DFT results

When Al1 O8 Sr4 Ta1 [Cmmm] is calculated with DFT-r2SCAN, the volume is 13.5 Å³/atom.
When the Co9 Hf1 Ta2 (202̄1) surface [P3̄m1] is calculated with DFT-r2SCAN, the surface energy is 2.43 J/m2.
When N2 Te1 Th2 [I4/mmm] is calculated with r²SCAN+rVV10, the shear modulus is 45 GPa and the Young's modulus is 115 GPa.
We ran DFT-r2SCAN on N3 Ta1 Ti1 [R3c] and found that its formation energy is -1.34 eV/atom.
We ran r²SCAN+U on Cu3 Nb2 O8 [P1̄] and found that its net magnetic moment is 0.00 μB/atom.
We ran DFT-r2SCAN on Ca2 Ga1 N3 Sn1 [Cm] and found that its volume is 15.6 Å³/atom.
We ran r²SCAN+rVV10 on In1 Sb1 Te2 [R3̄m] and found that its density is 6.52 g/cm³, its energy above competing phases is 89 meV/atom, its cohesive energy is 2.81 eV/atom and its states at Fermi level is 0.05 per eV per atom.
When Al1 Cu1 P1 Y1 [Pmmn] is calculated with r²SCAN+rVV10, the density is 4.77 g/cm³, the energy above competing phases is 47 meV/atom, the cohesive energy is 4.95 eV/atom and the states at Fermi level is 0.15 per eV per atom.
We ran r²SCAN+rVV10 on Ir7 Ni7 Se2 Ta4 [Immm] and found that its calculated band gap is 0.00 eV.
We ran r²SCAN+DMFT at 600 K with a fixed double counting on Co3 Te4 [Fd3̄m] (double counting: fixed, bands: r2scan, kelvin: 600) and found that its magnetic ions' share of the states at the poorer edge of the gap by DMFT, taken as 0 if there is no gap or a wide band sets it is 0.00 %.
When AlSi4C4N [R3m] is calculated with the RPA on formation and cohesion (on r²SCAN's orbitals), the formation energy by the RPA is -0.57 eV per atom and the cohesive energy by the RPA is 6.00 eV per atom.
When O7 Sb2 Sn1 [Pnna] is calculated with r²SCAN+rVV10, the formation energy is -1.58 eV/atom.
We ran DFT-r2SCAN on the N2 W1 Zn1 (011̄8) surface [R3m] (remark: may be polar) and found that its surface energy is 2.00 J/m2.
We ran G₀W₀@r²SCAN, before the exciton on thorium nitride iodide [P4/nmm] and found that its calculated band gap by G0W0, before the exciton is 4.19 eV.
We ran r²SCAN+U on Cu2 Li1 O2 [Pnma] and found that its density is 5.50 g/cm³ and its energy above competing phases is -20 meV/atom.
We ran r²SCAN+rVV10 on PbZr3O2 [P63/mmc] and found that its density is 9.00 g/cm³, its energy above competing phases is 336 meV/atom, its cohesive energy is 6.24 eV/atom and its states at Fermi level is 0.58 per eV per atom.